| Crystal | Case | Theory | Enthalpy of solution of Pd substituting for In [eV] | Solution energy of Pd on the In site at saturation [eV] | Volume change per Pd atom substituting for In [Å³] | Binding energy E<sub>bind</sub> of the Pd–vacancy pair (Pd on the In sublattice) [eV] |
|---|---|---|---|---|---|---|
| AuCu3-type ScIn<sub>3</sub> | dilute Pd solute | r2SCAN | -1.25 | 0.04 | -16.8 | 0.00 |